At the r2SCANh level, Sr16Ti6IrTaO32 (P4/mmm) shows a total magnetic moment per atom of 0.00 μB per atom.
At the r2SCAN+rVV10 level, BiHf7Si7O27(BO3)(O2) (Pm) shows a volume of 11.0 Å³ per atom.
At the DFT (r2SCAN) level, the (30-31) surface plane of ScPd3 (P63/mmc) shows a vacuum work function of 4.39 eV.
At the a search for surface states (r2SCAN+rVV10) level, SrCa2Pb4S7 (I4/mmm) shows a theoretical extent of unoccupied surface states into the band gap of 0.00 eV, a theoretical extension of filled surface states into the gap from the valence band edge of 0.01 eV and a theoretical portion of the bandgap spanned by surface states of 0.01 eV.
According to r2SCAN+rVV10, Sr2Ta2O7 (Fd-3m) has a shear modulus μ of 105 GPa and a modulus of elasticity of 262 GPa.
According to r2SCAN+D4, GaAl2Se3 (P-3) has a theoretical smallest valence-to-conduction band separation at the same k-point of 2.03 eV.
According to DFT (r2SCAN), GdGe39SbTe8Se31 (P1) has a bulk elastic modulus of 15 GPa.
At the DFT (r2SCAN) level, Sn6As4OS (Pm) shows a formation energy per atom of -0.23 eV atom⁻¹.
At the hybrid DFT (HSE06) level, Sr2(AsO4)Cl (Cmce) shows a theoretical VBM–CBM gap of 6.11 eV.
At the DFT (PBEsol) level, Ba3Sr4Ge13 (P21/m) shows a volume of 26.0 Å³ per atom.
According to r2SCAN+rVV10, KBi2 (P21/m) has a ρ of 7.01 g/cm^3, an atomisation energy per atom of 2.29 eV atom⁻¹ and a D(EF) of 0.296 per eV per atom.
At the DFT (r2SCAN) level, W3CrTc8Si4 (Pm-3m) shows a ρ of 11.28 g/cm^3, an energy above the lowest-energy combination of other phases of -3 meV per atom, an atomisation energy per atom of 6.33 eV atom⁻¹ and a D(EF) of 0.50 per eV per atom.
At the DFT (r2SCAN) level, a neutral O-site vacancy (V_O) in La2Mo3O12 (lanthanum(III) molybdate) (C2/c) shows a vacancy-induced Δμ_tot of 0.00 μB.
According to DFT (r2SCAN), D03-ordered Fe3Co has a largest local moment of 2.87 μB, a Js of 2.48 T, a magnitude of the spin polarization at the Fermi level of 21 % and an energy of the lowest non-ferromagnetic order relative to the ferromagnetic state of 309 meV per magnetic atom. As measured, Fe3Co (phase not stated) has a saturation magnetisation of 2.504 T (298 K).
According to r2SCAN+U, Ba4Mn3Po(PO4)8 (C2/m) has a shear modulus μ of 42 GPa and a modulus of elasticity of 104 GPa.
According to DFT (r2SCAN), the (112) surface plane of Sr8Hf3Ge5O24 (I41/a) has a surface energy of 1.43 J m⁻².